DFT results

La4Pd2N [C2/m, No. 12] by DFT (r2SCAN) → mean Bader charge (La) 1.22 e, mean Bader charge (Pd) -1.54 e, mean Bader charge (N) -1.80 e
Ag3Ni2RhO6 [C2/m] by r2SCAN+U → mean Bader charge (Ag) 0.55 e, mean Bader charge (Ni) 1.38 e, mean Bader charge (Rh) 1.63 e, mean Bader charge (O) -1.01 e
C18H15Cl3PSb [P-1] by r2SCAN+rVV10 → mean Bader charge (C) -0.14 e, mean Bader charge (Sb) 1.51 e, mean Bader charge (P) 1.84 e, mean Bader charge (H) 0.07 e, mean Bader charge (Cl) -0.61 e
ordered Cs1.5K0.5RuO4 [P-3m1, No. 164] by DFT (r2SCAN) → mean Bader charge (Cs) 0.88 e, mean Bader charge (K) 0.88 e, mean Bader charge (Ru) 2.06 e, mean Bader charge (O) -0.96 e